DFT results

formula; space group; case; method; remark; result
Ca4Sb2S; I-42d; neutral Ca interstitial, 28-atom cell; DD-RSH-CAM; doubtful: the moment doesn't fit the electron count, so bands are partly filled on this k-mesh; "net spin moment of the cell 1 μB; largest spin moment on one atom 0.107 μB"
Mn2InTaO6; R3; Pb substituting for In, 1 in 4; r2SCAN+rVV10; -; "net spin moment of the cell 1 μB; largest spin moment on one atom 4.319 μB"
Ga₃AlSiO₈; Cm; N substituting for O (site 6 of 8), 1 out of 16; TM; -; "net spin moment of the cell 1 μB; largest spin moment on one atom 0.515 μB"
Ga2AlN3; Cc; Cd substituting for Al, 1 in 6; WC; -; "net spin moment of the cell 0.926 μB; largest spin moment on one atom 0.181 μB"
orthorhombic perovskite SrSnO₃; Pnma; Bi substituting for Sn, 1 out of 8; r²SCAN; -; "net spin moment of the cell 0.980 μB; largest spin moment on one atom 0.154 μB"
wolframite NiWO₄; -; C substituting for O (next to 2 Ni and 1 W), 1 out of 16; PBEsol; not the ground state; "net spin moment of the cell 6 μB; largest spin moment on one atom 1.477 μB"
Cs₂RbK₂CuSb₂; R3̄m; neutral Cu-site vacancy, cell size N_atoms = 32; r²SCAN; -; "net spin moment of the cell 0.998 μB; largest spin moment on one atom 0.152 μB"
Li₂Ti₆O₁₃; C2/m; Ta substituting for Ti (site 2 of 3), 1 out of 12; WC; -; "net spin moment of the cell 1 μB; largest spin moment on one atom 0.217 μB"
BN; F-43m; Pb substituting for B, 1 in 27; PBEsol; doubtful; "net spin moment of the cell 0.440 μB; largest spin moment on one atom 0.065 μB"
Ta2W2S7Te; P1; V substituting for Ta (4-fold site), 1 in 4; HISS; -; "net spin moment of the cell 3.12 μB; largest spin moment on one atom 1.714 μB"
4H-Ge; -; substitutional W atom (site 2 of 2), 1 out of 32; mBEEF; -; "net spin moment of the cell 2 μB; largest spin moment on one atom 1.432 μB"
Mg₅VO₆; C2/m; neutral F interstitial, cell size N_atoms = 36; r²SCAN; -; "net spin moment of the cell 8 μB; largest spin moment on one atom 2.357 μB"
Li₃ScB₂O₆; P2₁/c; Si substituting for B, 1 out of 8; r²SCAN; -; "net spin moment of the cell 1 μB; largest spin moment on one atom 0.216 μB"
MgZn₃Si₂O₈; Imm2; Au substituting for Mg, 1 out of 4; GAM; -; "net spin moment of the cell 1 μB; largest spin moment on one atom 0.332 μB"
WMo₃Se₇Te; P3m1; Bi substituting for W, 1 out of 4; rVV10; doubtful: the moment doesn't fit the electron count, so bands are partly filled on this k-mesh; "net spin moment of the cell 0.556 μB; largest spin moment on one atom 0.100 μB"
AlVO₄; Pnc2; neutral Al on the vanadium site, cell size N_atoms = 24; PBEsol; -; "net spin moment of the cell 2 μB; largest spin moment on one atom 0.334 μB"
Fr₂KNiF₆; I4/mmm; neutral Ni interstitial, cell size N_atoms = 30; EV93; doubtful: the moment doesn't fit the electron count, so bands are partly filled on this k-mesh; "net spin moment of the cell 6.427 μB; largest spin moment on one atom 1.722 μB"
3R β-CuCNS; R3m; Cd substituting for Cu, 6.25% Cd; PBEsol+D3(BJ); -; "net spin moment of the cell 1 μB; largest spin moment on one atom 0.437 μB"
ZnTiSiO5; Cc; Sb substituting for Si, 1 in 4; r²SCAN; -; "net spin moment of the cell 1 μB; largest spin moment on one atom 0.161 μB"
Fe₅Co; P3̄m1; Zn substituting for Fe (site 2 of 5), Zn doping level: 10%; PBEsol+SOC; -; "net spin moment of the cell 25.69 μB; largest spin moment on one atom 2.533 μB; largest orbital moment on one atom, in size 0.089 μB"
Sc₂MnTiO₆; R3; vanadium substituting for Ti, 1 out of 4; TASK; -; "net spin moment of the cell 21 μB; largest spin moment on one atom 4.554 μB"
Al₂PAs; P3m1; neutral As interstitial, cell size N_atoms = 64; TPSSh; doubtful; "net spin moment of the cell 0.500 μB; largest spin moment on one atom 0.083 μB"
geikielite (MgTiO₃); -; Cu substituting for Ti, 1 out of 14; r2SCAN+D3(BJ)-ATM; -; "net spin moment of the cell 1 μB; largest spin moment on one atom 0.556 μB"
wolframite-type GaTaO4; P2/c; Ir substituting for Ta, 1 in 4; r²SCAN; -; "net spin moment of the cell 2 μB; largest spin moment on one atom 0.922 μB"
Ba₄As₂ClI; P2/m; Se substituting for Cl, 1 out of 4; r²SCAN; -; "net spin moment of the cell 1 μB; largest spin moment on one atom 0.353 μB"
spinel ZnGa₂O₄; -; Ir substituting for Zn, 1 out of 4; vdW-DF-C09; -; "net spin moment of the cell 3 μB; largest spin moment on one atom 2.148 μB"
Ba₃CaFe₂O₉; P3̄m1; In substituting for Fe, 1 out of 4; BLYP; doubtful: the moment doesn't fit the electron count, so bands are partly filled on this k-mesh; "net spin moment of the cell 3.73 μB; largest spin moment on one atom 2.226 μB"
Ca₂LaTaO₆; R3̄; Mo substituting for Ta, 1 out of 7; MS-B86bl; -; "net spin moment of the cell 0.999 μB; largest spin moment on one atom 0.747 μB"
Zn₂PBr; I4̄2d; neutral H interstitial, cell size N_atoms = 32; r2SCAN+D3(BJ); -; "net spin moment of the cell 1 μB; largest spin moment on one atom 0.267 μB"
AgNb₃O₈; Cm; As substituting for O (site 7 of 8), 1 out of 24; optB86b-vdW; doubtful; "net spin moment of the cell 0.003 μB; largest spin moment on one atom 0.001 μB"
Zn3In2Se6; P3m1; neutral Cu interstitial, 33-atom cell; HSE06+D3(BJ); doubtful; "net spin moment of the cell 0.500 μB; largest spin moment on one atom 0.031 μB"
BaOsF₆; R3̄m; Sr substituting for Ba, 1 out of 4; r²SCAN; -; "net spin moment of the cell 8 μB; largest spin moment on one atom 1.210 μB"